DFT results

HSE06 ΔSCF on r2SCAN geometries gives a nearest-neighbor S_{P}–Mg_{Ga} pair in zinc blende gallium(III) phosphide (F-43m) (charge 0, atom: P with 3 Ga at 2.32 to 2.34 Å and 1 Mg at 2.45 Å, 2.5 Å from the defect) (remark: such values missed their lab check, which had only other elements; one k-point can split like atoms by about 0.3 eV) a core-level P 2p binding-energy shift (relative to the perfect crystal) of -0.54 eV.
HSE06 ΔSCF on r2SCAN geometries gives a P_{Si} center in zircon-type hafnium orthosilicate (charge -1, atom: P with 3 O at 1.57 to 1.59 Å and 1 Si at 2.31 Å, part of the defect) (remark: such values missed their lab check, which had only other elements) a core-level P 2p binding-energy shift (relative to P on Si's site at charge +1) of -2.77 eV.
r2SCAN ΔSCF gives a nearest-neighbor H_{i}–Sn_{In} pair in ZB indium(III) phosphide (charge 0, atom: P with 1 H at 1.44 Å, 3 In at 2.55 Å and 1 Sn at 3.11 Å, 1.4 Å from the defect) (remark: such values missed their lab check, which had only other elements; one k-point can split like atoms by about 0.3 eV) a core-level P 2p binding-energy shift (relative to the perfect crystal) of 0.26 eV, an initial-state part of the P 2p shift (relative to the perfect crystal) of 0.05 eV and a final-state (screening) part of the P 2p shift (relative to the perfect crystal) of 0.21 eV.
HSE06 ΔSCF on r2SCAN geometries gives a nearest-neighbor Y_{Zr}–P_{Si} pair in zirconium orthosilicate (I41/amd) (charge 0, atom: P with 4 O at 1.53 to 1.55 Å, part of the defect) (remark: such values missed their lab check, which had only other elements) a core-level P 2p binding-energy shift (relative to P on Si's site at charge +1) of -0.42 eV.
PBEsol ΔSCF on r2SCAN geometries gives a nearest-neighbor P_{Si}–As_{Si} pair in 4H-silicon carbide (P63mc) (4H polytype, charge 0, on the Si site with 4 C at 1.88 to 1.89 Å and the Si site with 4 C at 1.89 to 1.90 Å, atom: P with 4 C at 1.67 to 1.94 Å, part of the defect) (remark: such values missed their lab check, which had only other elements) a core-level P 2p binding-energy shift (relative to P on Si's site at charge +1) of -1.23 eV.